[ωB97M-V//ωB97X-D3(BJ)] gas-phase protolysis Mo(CH2CHCH2)Cp(CO)2 + N2H4 → Mo(CH2CHCH2)(NH2NH)(CO)2 + CpH (remark: this method missed its lab check on transition metals' reaction enthalpies): molar reaction enthalpy ΔrH at T = 298 K = 140.8 kJ mol⁻¹, free enthalpy of reaction ΔrG at 100 °C and 1 bar = 131.7 kJ mol⁻¹, free enthalpy of reaction ΔrG at 200 °C and 1 bar = 129.1 kJ mol⁻¹, free enthalpy of reaction ΔrG at 300 °C and 1 bar = 126.5 kJ mol⁻¹, free enthalpy of reaction ΔrG at 400 °C and 1 bar = 123.8 kJ mol⁻¹
[ωB97M(2)//PBE0-D3(BJ)] gas-phase reaction MoCl3 → MoCl2 + Cl: enthalpy change for the reaction at 298 K = 386.7 kJ mol⁻¹
[RPBE//PBE0-D3(BJ)] the gas-phase reaction N2H4 → 2 NH2 (remark: not checked against measurements): enthalpy change for the reaction at 298 K = 250.0 kJ mol⁻¹
[PBE0-D3(BJ)] the gas-phase reaction Ta(NEtMe)5 + H2O → Ta(NEtMe)4(OH) + HNEtMe (remark: not checked against measurements): ΔH(298 K) of reaction = -49.5 kJ mol⁻¹, molar reaction entropy Δ_rS_m at 298 K and 1 bar = 62 J/(mol K)
[PBE0-D3(BJ)//ωB97X-D3(BJ)] the gas-phase ligand exchange TaF5 + SiH2I2 → TaF4I + SiH2FI (remark: not checked against measurements): molar reaction enthalpy ΔrH at T = 298 K = -1.4 kJ mol⁻¹
[PBE0-D3(BJ)] gas-phase reaction CF3C(O)CCOH → OHCCCO + CF3 (remark: not checked against measurements): enthalpy change for the reaction at 298 K = 275.5 kJ mol⁻¹, ΔrS at 298 K, 1 bar = 182 J/(mol K)
[ωB97M(2)//PBE0-D3(BJ)] gas-phase reaction RuCpEt(CO)2 + HF → RuEtF(CO)2 + CpH (remark: not checked against measurements): ΔH(298 K) of reaction = 183.2 kJ mol⁻¹
[PBE0-D3(BJ)//ωB97X-D3(BJ)] gas-phase reaction Ru(C2H5)Cp(CO)2 + SiH(OSiH3)3 → Ru(Si(OSiH3)3)Cp(CO)2 + C2H6, second reactant: a molecular model of a hydride; surface modeled: silica (remark: not checked against measurements): molar reaction enthalpy ΔrH at T = 298 K = -148.1 kJ mol⁻¹
[ωB97M(2)//PBE0-D3(BJ)] gas-phase reaction Zr(NHEt)(NMe2)3 → Zr(NH2)(NMe2)3 + C2H4 (remark: not checked against measurements): ΔH(298 K) of reaction = 68.6 kJ mol⁻¹
[ωB97M-V//PBE0-D3(BJ)] gas-phase reaction (CH3)2NNH2 → CH3NCH2 + NH3 (remark: not checked against measurements): enthalpy change for the reaction at 298 K = -42.8 kJ mol⁻¹
[PW6B95-D3(BJ)//ωB97X-D3(BJ)] the gas-phase protolysis AlH(CH3)2 + HCOOH → Al(HCOO)(CH3)2 + H2: molar reaction enthalpy ΔrH at T = 298 K = -201.9 kJ mol⁻¹
[optB88-vdW//PBE0-D3(BJ)] gas-phase reaction PtCl2 → PtCl + Cl (remark: not checked against measurements; spin-orbit coupling is treated only roughly): enthalpy change for the reaction at 298 K = 362.5 kJ mol⁻¹
[CCSD(T)//PBE0-D3(BJ)] gas-phase reaction Pt(CH2CHCH2)2 → Pt + CH2CHCH2CH2CHCH2 (remark: not checked against measurements; spin-orbit coupling is treated only roughly; a ground state's spin is unsure): enthalpy change for the reaction at 298 K = 372.6 kJ mol⁻¹
[PBE0-D3(BJ)] gas-phase reaction Hf(NEtMe)4 + H2O → Hf(NEtMe)3(OH) + HNEtMe (remark: not checked against measurements): ΔH(298 K) of reaction = -61.1 kJ mol⁻¹, molar reaction entropy Δ_rS_m at 298 K and 1 bar = 40 J/(mol K)
[CCSD(T)//PBE0-D3(BJ)] gas-phase reaction InF3 + NH3 → InF2(NH2) + HF (remark: not checked against measurements): ΔH(298 K) of reaction = 16.7 kJ mol⁻¹
[CCSD(T)//PBE0-D3(BJ)] gas-phase reaction Ga(OtBu)3 + H2S → Ga(OtBu)2(SH) + tBuOH (remark: not checked against measurements): ΔH(298 K) of reaction = -21.1 kJ mol⁻¹
[r2SCAN-D4//PBE0-D3(BJ)] gas-phase reaction Ti(nPr)4 → TiH(nPr)3 + propene (remark: not checked against measurements): ΔH(298 K) of reaction = 125.7 kJ mol⁻¹
[r2SCAN-D4//PBE0-D3(BJ)] gas-phase reaction GeH3(tBu) → GeH2 + isobutane (remark: not checked against measurements): ΔH(298 K) of reaction = 144.0 kJ mol⁻¹
[ωB97M-V//ωB97X-D3(BJ)] gas-phase reaction MoOF4 + cyclo[CH2SiH2CH2SiH2] → MoO(CH2SiH2CH2SiH2F)F3, second reactant: a molecular model of a carbosilane ring of two Si; surface modeled: a low-k organosilicate (remark: not checked against measurements): molar reaction enthalpy ΔrH at T = 298 K = -116.8 kJ mol⁻¹, free enthalpy of reaction ΔrG at 100 °C and 1 bar = -60.0 kJ mol⁻¹, free enthalpy of reaction ΔrG at 200 °C and 1 bar = -43.7 kJ mol⁻¹, free enthalpy of reaction ΔrG at 300 °C and 1 bar = -27.4 kJ mol⁻¹, free enthalpy of reaction ΔrG at 400 °C and 1 bar = -11.1 kJ mol⁻¹
[r2SCAN-D4//PBE0-D3(BJ)] gas-phase reaction Ga(iBu)3 → GaH(iBu)2 + Me2C=CH2 (remark: not checked against measurements): ΔH(298 K) of reaction = 96.6 kJ mol⁻¹
[r2SCAN+rVV10//PBE0-D3(BJ)] the gas-phase reaction RuO4 → RuO3 + O (remark: not checked against measurements): enthalpy change for the reaction at 298 K = 457.7 kJ mol⁻¹
[ωB97M-V//ωB97X-D3(BJ)] homogeneous gas reaction WOF4 + CH3 → WOF3 + CH3F (abstraction route) (remark: this method missed its lab check on transition metals' reaction enthalpies; strong spin-orbit coupling is left out): molar reaction enthalpy ΔrH at T = 298 K = 65.0 kJ mol⁻¹, free enthalpy of reaction ΔrG at 100 °C and 1 bar = 51.5 kJ mol⁻¹, free enthalpy of reaction ΔrG at 200 °C and 1 bar = 48.8 kJ mol⁻¹, free enthalpy of reaction ΔrG at 300 °C and 1 bar = 46.5 kJ mol⁻¹, free enthalpy of reaction ΔrG at 400 °C and 1 bar = 44.5 kJ mol⁻¹
[ωB97M-V//ωB97X-D3(BJ)] gas-phase oxidative addition Pt(acac)2 + SiH4 → PtH(SiH3)(acac)2, acac: acetylacetonate (remark: this method missed its lab check on transition metals' reaction enthalpies): molar reaction enthalpy ΔrH at T = 298 K = -31.1 kJ mol⁻¹, free enthalpy of reaction ΔrG at 100 °C and 1 bar = 13.9 kJ mol⁻¹, free enthalpy of reaction ΔrG at 200 °C and 1 bar = 26.8 kJ mol⁻¹, free enthalpy of reaction ΔrG at 300 °C and 1 bar = 39.6 kJ mol⁻¹, free enthalpy of reaction ΔrG at 400 °C and 1 bar = 52.3 kJ mol⁻¹
[r2SCAN+rVV10//PBE0-D3(BJ)] gas-phase reaction Al(CH3CH(CH2)CH3)2Cp → Al(CH3CH(CH2)CH3)Cp + CH3CH(CH2)CH3 (remark: not checked against measurements): enthalpy change for the reaction at 298 K = 279.4 kJ mol⁻¹